Simulation summary

At the r2SCAN meta-GGA level, Mg2Hf3ZrIn6 intermetallic [I4mm, no. 107] shows an enthalpy of formation of -0.22 eV atom⁻¹. According to r2SCAN meta-GGA, tantalum tungsten vanadium germanide (TaWV2Ge2) [P4mm, no. 99] has an enthalpy of formation of -0.20 eV atom⁻¹. At the PET-OMat-S (machine-learned potential) level, WCo2GeSi2 [P4mm, no. 99] shows an enthalpy of formation of -0.08 eV atom⁻¹. According to GGA-PBEsol, LaAgPdIn [R3m] has an enthalpy of formation of -0.54 eV atom⁻¹. At the RPA@r2SCAN level, NbN2F4 [P-1, no. 2] (remark: doubtful: it includes the strain energy of another functional's geometry) shows an enthalpy of formation of -2.05 eV atom⁻¹. Experiment gives MoB2 (hexagonal, P6/mmm) a formation enthalpy of -96.3 kJ/mol (298 K). At the r2SCAN meta-GGA level, MoB2 [I41/amd] shows an enthalpy of formation of -0.28 eV atom⁻¹. At the DFT-LDA level, Sc2RhPt [P4/mmm] shows an enthalpy of formation of -1.12 eV atom⁻¹. At the AM05 level, SrPdIn intermetallic [C2/m, no. 12] (remark: doubtful: it includes the strain energy of another functional's geometry) shows an enthalpy of formation of -0.57 eV atom⁻¹.